DFT results

At the r²SCAN level, the lithium tantalum oxide Li3TaO4 (P2/c) shows a dNN(Ta–O) of 1.89 Å and a dNN(Li–O) of 2.05 Å.

According to r²SCAN, KHSiO3 (Cmce) has a dNN(H–O) of 1.01 Å, a dNN(Si–O) of 1.58 Å and a dNN(K–O) of 2.66 Å.

According to r²SCAN, Sc2Ti2O7 (C2/m) has a dNN(Ti–O) of 1.80 Å and a dNN(Sc–O) of 2.05 Å.

At the r²SCAN level, CrSiAsO (P4/nmm) shows a dNN(Cr–O) of 2.04 Å and a dNN(Si–As) of 2.46 Å.

According to r²SCAN+U, the barium manganese niobium oxide Ba2MnNbO6 (I4/mmm) has a dNN(Mn–O) of 1.95 Å, a dNN(Nb–O) of 1.97 Å and a dNN(Ba–O) of 2.81 Å.

According to r²SCAN+rVV10, KNdTe2 (R-3m) has a dNN(Nd–Te) of 3.18 Å and a dNN(K–Te) of 3.50 Å.

According to r²SCAN, the copper manganese selenide Cu3MnSe4 (P-43m) has a dNN(Mn–Se) of 2.36 Å and a dNN(Cu–Se) of 2.40 Å.

At the r²SCAN level, the strontium aluminum oxide SrAl4O7 (Pmn21) shows a dNN(Al–O) of 1.73 Å and a dNN(Sr–O) of 2.38 Å.

According to r²SCAN+rVV10, NiPSe3 (C2/m) has a nearest-neighbour P–P distance of 2.19 Å, a dNN(P–Se) of 2.20 Å and a dNN(Ni–Se) of 2.55 Å.

At the r²SCAN level, the yttrium boride YB6 (Pm-3m) shows a nearest-neighbour B–B distance of 1.63 Å and a dNN(Y–B) of 3.00 Å.

At the r²SCAN level, TlAs4F13 (I-4) shows a dNN(As–F) of 1.75 Å and a dNN(Tl–F) of 2.83 Å.

According to r²SCAN, double perovskite Sr2AlTaO6 has a dNN(Al–O) of 1.91 Å, a dNN(Ta–O) of 1.98 Å and a dNN(Sr–O) of 2.75 Å.